La8AsTe4S3 [R-3m], neutral As interstitial, 32-atom cell by HISS → density of states within about 0.4 eV of the Fermi energy 0.321 states/eV per atom
HfCo2Ga [P4/mmm, tetragonal], aluminum incorporated on the cobalt sublattice, 1 in 16 by GGA-PBEsol (remark: doubtful: the average over energy may be far from the value at the Fermi level itself, and can even change the other way) → density of states within about 0.4 eV of the Fermi energy 0.692 states/eV per atom
Sc3HfZn4 [P4/mmm], neutral Sc-on-Hf antisite, 32-atom cell, from the pure elements by PET-OMat-S (machine-learned potential) → formation energy E_f -0.30 eV
Hf4Se5Te3 [Pm], sheet, 1 layer by rVV10 → density of states within about 0.2 eV of the Fermi energy 0.140 states/eV per atom
Ba3ZnN2O [P4/mmm], (110) surface, 11.5 Å film by GGA-PBEsol → ionization energy 2.35 eV
Ag2PbTe3 [Cm] by AM05 → calculated bandgap energy 0.00 eV
CoNi2Cu3Al6 [Cmmm, orthorhombic], platinum incorporated on the nickel sublattice, 1 in 4 by GGA-PBEsol → cell parameter a 5.928 Å, lattice constant b 17.35 Å, cell length c 2.899 Å, avg. dopant–NN distance (8 neighbors) 2.576 Å, atomic volume change ΔΩ/Ω0 1.968 %
alpha-titanium [P63/mmc, hexagonal], platinum at a substitutional site, 1 in 36 by GGA-PBEsol → energy of substitution -1.66 eV
Ti5Pt4NiGe5 [Cm, monoclinic], neutral titanium vacancy (site 3 of 5), 45-atom cell by r²SCAN → net magnetic moment of the simulation cell (spin only) 2 μB, largest single-site spin moment (m_max) 0.143 μB
hcp hafnium [P63/mmc, hexagonal], (0001) surface plane, 10.0 Å film by LDA → surface formation energy 1.96 J m⁻²
Ge5Si [C2, monoclinic], gallium incorporated on the germanium sublattice (site 4 of 6), 1 in 40 by r²SCAN → calculated largest gap near EF 0.804 eV, calculated HOMO-LUMO gap 0.000 eV
silver indium sulfide [R3m, rhombohedral], tin incorporated on the indium sublattice, 14.3% Sn by HSE06 → calculated largest gap near EF 1.073 eV, calculated HOMO-LUMO gap 0.000 eV; vs experiment: undoped AgInS2 (tetragonal chalcopyrite, I-42d): band gap = 1.87 eV
Cs3IrF6 [C2/m], (010) surface, 6.4 Å film by HSE06 → electron affinity 1.15 eV
Sc3MnAl3Si2 [P31m, trigonal], germanium incorporated on the silicon sublattice, 1 in 6 by r²SCAN (remark: not the ground state; doubtful: the cells may differ in a second way, such as a distortion that only some of them made, so their differences needn't come from the stated change) → energy of substitution -0.20 eV
Ta5W4Al [P4/mmm, tetragonal], (110) surface plane, 6.9 Å film by r²SCAN → calculated bandgap energy 0.00 eV
Pt12AgZn3 [P4/mmm, tetragonal], neutral zinc vacancy (site 2 of 2), 32-atom cell, from the pure elements by SevenNet-l3i5 (machine-learned potential) → formation energy E_f 1.98 eV
PuZn2 [Fd-3m, cubic], hafnium incorporated on the plutonium sublattice, 1 in 8 by HSE06 → density of states within about 0.4 eV of the Fermi energy 0.624 states/eV per atom, spin polarization near the Fermi level 18.98 %, net magnetic moment of the simulation cell (spin only) 40.91 μB, largest single-site spin moment (m_max) 5.406 μB
IrNiCuAl [F-43m, cubic], (110) surface plane, 6.2 Å film by GGA-PBEsol (remark: doubtful: the cell's symmetry or starting geometry may have kept it from a lower structure) → workfunction 5.07 eV
MgV2O2F8, neutral F vacancy (site 2 of 3) in a sheet, 26-atom cell by LDA+U (remark: doubtful) → electron affinity 6.97 eV
B2Al8P2SbAs7 [Pm] by r²SCAN → ρ_calc 3.699 g/cm^3, nearest-neighbor distance averaged over all atoms 2.345 Å, cell parameter a 6.774 Å, lattice constant b 3.901 Å, cell length c 16.22 Å, angle β between the conventional lattice vectors a and c 97.99 °
V3Au2 [I4/mmm, tetragonal], (110) surface plane, 8.6 Å film by r2SCAN+SOC → surface formation energy 1.85 J m⁻²
IrRh2Pt [R-3m, rhombohedral] by HSE12s → density of states within about 0.2 eV of the Fermi energy 0.796 states/eV per atom, Fermi-surface average of vF 6.477 10⁵ m/s
Ta3MoSi2 [Fmm2, orthorhombic], neutral hydrogen interstitial, 36-atom cell, from the pure elements by GGA-PBEsol → formation energy E_f -0.36 eV
AuAsTe [Pnma, orthorhombic], (010) surface plane, 9.0 Å film by HSE06 → calculated bandgap energy 0.19 eV
strontium orthovanadate [R-3m, rhombohedral], aluminum incorporated on the vanadium sublattice, 1 in 8 by MS-B86bl (remark: doubtful: it includes the strain energy of another functional's geometry) → energy of substitution 4.48 eV
orthorhombic lithium thioindate, (100) surface plane, 10.3 Å film by HISS → electron affinity 3.75 eV
Sc2Sn3Bi [I41/amd, tetragonal], germanium incorporated on the tin sublattice (next to 2 Bi, 6 Sc and 4 Sn), 1 in 12 by HSE06 → density of states within about 0.4 eV of the Fermi energy 0.376 states/eV per atom
IrPd5 [P-6m2], (11-20) surface, 6.8 Å film by LDA → workfunction 5.13 eV
UPS [P4/nmm, tetragonal], neutral sulfur on the phosphorus site, 24-atom cell by r²SCAN → density of states within about 0.4 eV of the Fermi energy 0.869 states/eV per atom, spin polarization near the Fermi level 72.12 %, net magnetic moment of the simulation cell (spin only) 18.75 μB, largest single-site spin moment (m_max) 2.267 μB
Au4Ag3 [Immm, orthorhombic] by PET-OMAD-S (machine-learned potential) → average volume per atom 16.8 Å³/atom
Na2Ga2GeS6 [Fdd2], neutral Ga vacancy, 44-atom cell by r²SCAN → net magnetic moment of the simulation cell (spin only) 1 μB, largest single-site spin moment (m_max) 0.374 μB
Co3BSn [Pm-3m, cubic] by PBEsol+DMFT → maximum dynamically screened moment of a d shell in the paramagnetic state 0.222 μB, largest equal-time local magnetic moment of any d shell 1.399 μB